First-principles data

Sr2Rh3PtGa4 [P-4m2], Zn-for-Ga substitution (Zn_{Ga}) (site 2 of 3), 1 in 16
functional: PET-MAD-S 1.6 (machine-learned potential)
substitution energy: 0.46 eV

Mn2PdNi3 [P2/m]
functional: DFT-PBEsol
remark: doubtful: it relaxed to a cell whose proportions differ from the given one's by over 8%
density of states within about 0.4 eV of the Fermi level: 0.995 states/eV per atom
spin polarisation near the Fermi level: 30.33 %
largest spin moment on one atom: 3.312 μB

CaHI [P4/nmm], two-dimensional (2D) nanosheet, 3 layers
functional: DFT (LDA)
electron affinity: 3.25 eV

LaNiIn [P-62m]
functional: DFT (r2SCAN)
formation energy: -0.50 eV per atom

chalcopyrite ZnSnP2 [I-42d], Mo-for-Zn substitution (Mo_{Zn}), 1 in 8
functional: DFT-PBEsol
substitution energy: 1.77 eV

WAl5 [P6322], Pt substituting for Al (site 3 of 3), 1 in 30
functional: PET-OMat-S (machine-learned potential)
substitution energy: -1.25 eV

In2Ga3Al2N7 [Cm]
functional: DFT-PBEsol
bulk modulus: 172 GPa

Ca3Zr3Te3S2O16 [P1], far pair
functional: DFT (r2SCAN)
computed widest gap near the Fermi level: 2.199 eV
computed gap between filled and empty levels: 2.199 eV